{"compound": "O-deficient site (V_O) with added N close to the a-SiO₂/a-InGaZnO₄ interface", "system": "a-InGaZnO₄ side of interface 2, d = 1.2 Å", "method": "HSE06", "remark": "one site in one model; this method missed its lab check", "14N isotropic hyperfine interaction at the main spin-bearing atom, charge state +2 [MHz]": 37.5}